compound	symmetry	system	functional	remark	result
SrAlSi2	P-3m1	Vac_Al^{0} center, calculated in a cell of 32 atoms	r²SCAN+SOC	-	density of states within about 0.4 eV of the Fermi level 0.281 states/eV per atom
Ta5VRhNi	Pmm2	-	AM05	doubtful: it includes the strain energy of another functional's geometry	energy of mixing from V6RhNi and Ta6RhNi in the Pm-3 structure 24.03 meV/atom
VMo	Fd-3m	-	hybrid DFT (HSE06)	-	density of states within about 0.2 eV of the Fermi level 0.717 states/eV per atom; mean Fermi velocity 6.167 10⁵ m/s
WPt8	I4/mmm	-	PET-OMAD-S (machine-learned potential)	-	volume 15.0 Å³/atom
Rh6Bi3Te8Se	P1	pair in the middle configuration	SevenNet-l3i5 (machine-learned potential)	doubtful	interaction energy of the pair (negative for attraction) 0.052 eV
TaNb7N8	P-6m2	-	PET-OMat-S (machine-learned potential)	-	energy of formation -1.08 eV/atom
NbCo2Al3	P4/mmm	Vac_Co^{0} center, calculated in a cell of 24 atoms	DFT (LDA)	-	density of states within about 0.4 eV of the Fermi level 0.541 states/eV per atom
SnPtO4 (010) surface	Cmmm	9.9 Å thick layer	DFT-PBEsol	doubtful	work function 6.03 eV
V2Nb2C3Si	P3m1	-	DFT-PBEsol	-	elastic constant C33 370.8 GPa; elastic constant C44 192.5 GPa; Poisson's ratio (Hill average) 0.257
CrFe2Ni9	P4/mmm	Vac_Ni^{0} center (site 3 of 4), calculated in a cell of 48 atoms	DFT (r2SCAN)	-	density of states within about 0.4 eV of the Fermi level 0.722 states/eV per atom; spin polarisation near the Fermi level -8.25 %; net spin moment of the cell 57.98 μB; largest spin moment on one atom 3.239 μB
ErTiGe	-	(001)-oriented film, t ≈ 8 Å, outermost Er atoms replaced with Gd	LDA+U	-	calculated band gap 0.00 eV
RuB	P-6m2	V substituting for Ru, 1 in 18	SevenNet-l3i5 (machine-learned potential)	-	substitution energy 0.47 eV
InS	R-3m	free-standing 2D crystal, 3-layer	r²SCAN+D3(BJ)-ATM+SOC	-	electron affinity 4.65 eV
ZrRhCuIn	-	(110)-oriented film, t ≈ 9 Å, outermost Cu atoms replaced with Co	DFT (r2SCAN)	-	work function 4.03 eV
Ru3CuAl6	Amm2	-	DFT (r2SCAN)	-	lattice constant a 4.341 Å; lattice constant b 4.342 Å; lattice constant c 14.38 Å; density 6.478 g/cm³; mean distance to the nearest neighbour 2.536 Å; shortest distance between two atoms 2.498 Å
Ti2VPt	Ama2	-	hybrid DFT (HSE06)	-	longitudinal speed of sound in a polycrystal 5.795 km/s; transverse speed of sound in a polycrystal 3.106 km/s; elastic Debye temperature 419.4 K
C15b HfNi5	-	-	DFT (LDA)	-	net moment 0.00 μB/atom
NiAlS2	I-42d	(110) surface, 7.3 Å film	DFT-PBEsol	-	ionization energy 5.49 eV
Au3Ag8	C2/m	-	DFT (r2SCAN)	-	lattice constant a 9.184 Å; lattice constant b 4.115 Å; lattice constant c 10.46 Å; density 12.66 g/cm³; mean distance to the nearest neighbour 2.896 Å; β of the conventional cell 105.3 °
Pt2Ni2Cu2Al9	P3m1	Ni_i^{0} center, calculated in a cell of 45 atoms	DFT (r2SCAN)	-	density of states within about 0.4 eV of the Fermi level 0.227 states/eV per atom
Cu2AsCl (11-20) surface	P3m1	5.0 Å thick layer	PET-OMat-S (machine-learned potential)	-	surface energy 0.16 J/m2
HfRu2In	P4/mmm	neutral Hf vacancy, 32-atom cell, from the pure elements	MS0	doubtful: it includes the strain energy of another functional's geometry	defect formation energy 5.74 eV
CaPt4P2	P42/mnm	neutral Ca-on-Pt antisite, 28-atom cell, from the pure elements	hybrid DFT (HSE06)	doubtful: it includes the strain energy of another functional's geometry	defect formation energy -0.78 eV
In2Si2O7	C2/m	Pd substituting for In, 1 in 6	MGGAC	-	net spin moment of the cell 1.006 μB; largest spin moment on one atom 0.766 μB
Fe2Si8As3P5	P1	-	PET-OMat-S (machine-learned potential)	-	volume 16.9 Å³/atom
Y3NiAl3Ge2	P-62m	(10-10) surface, 6.0 Å film	r²SCAN+rVV10	-	work function 3.40 eV
Ba3Sc2BiO9	P-3m1	Vac_Ba^{0} center (site 2 of 2), 30-atom supercell, referenced to the pure elements	vdW-DF3-opt1	doubtful: it includes the strain energy of another functional's geometry	defect formation energy 9.83 eV
LaIrNi2 (11-20) surface	R3m	4.2 Å thick layer	DFT (LDA)	-	work function 4.34 eV
Sc2HfGa	P4/mmm	-	DFT-PBEsol	-	elastic constant C33 111.1 GPa; elastic constant C44 83.90 GPa; Poisson's ratio (Hill average) 0.244; longitudinal speed of sound in a polycrystal 4.731 km/s; transverse speed of sound in a polycrystal 2.754 km/s; elastic Debye temperature 333.6 K
Pd2CuSn4 (10-11) surface	R-3m	3.7 Å thick layer	DFT-PBEsol	-	calculated band gap 0.00 eV
Cd4HgS2Se3	P1	Se_S^{0} center (next to 4 Cd), calculated in a cell of 30 atoms	hybrid DFT (HSE06)	-	mean outward shift of the defect site's first shell of neighbours 0.085 Å; largest shift of a host atom 0.088 Å
Rb2Sb2SSe3	P1	I_Se center (site 1 of 3), 1 in every 12 substituted	DFT (LDA)	doubtful	calculated widest gap near the Fermi level 0.650 eV